Task: estimate the r2SCAN result for interstitial Li in ZrAl4C4 (P-3m1).
Answer: binding energy of one added Li atom 0.35 eV, voltage for one added Li atom 0.35 V, volume that one added Li atom takes up 3.7 Å³ and change of the cell's net moment with one Li atom added 0.00 μB

Task: estimate the r2SCAN+rVV10 result for Ag16MoSe8Sn7Te16 (Pm) (no spin).
Answer: density 6.01 g/cm³ and cohesive energy 3.10 eV/atom

Q: What does r2SCAN give for a (11-20) slab of Fe4GaMn (P3m1)?
A: The surface energy is 1.93 J/m².

Q: What does r2SCAN+rVV10 give for Ca2CuAl (Fm-3m)?
A: The shear modulus is 21 GPa and the Young's modulus is 55 GPa.

Q: What does r2SCAN+U give for Ba2Cr2F11Rb (I4/mmm)?
A: The computed band gap is 4.10 eV.

Task: estimate the the study of adsorption in HSE06+D4 (starting from r2SCAN+rVV10's structures) result for a (100) slab of BiRhSe (P2_13) (remark: at this coverage).
Answer: adsorption energy of H by HSE06+D4 -0.18 eV

Task: estimate the r2SCAN+rVV10 result for a (01-12) slab of Fe5Ge (P-3m1).
Answer: work function 4.77 eV

Task: estimate the PBEsol result for S2Sc4Te (Cmcm).
Answer: volume 19.7 Å³ per atom